Calculated properties

With HSE06, we obtain for Co on Al's site in Al7BN8 (space group Cm) (an ordered alloy, on the 4b site with 4 N neighbours at a mean 1.90 Å) a nearest-neighbour Co–N distance, charge state -1 of 1.97 angstrom, a Δr(Co) from the lattice site, q = -1 of 0.04 angstrom, a nearest-neighbour Co–N distance, charge state -2 of 2.02 angstrom and a Δr(Co) from the lattice site, q = -2 of 0.29 angstrom.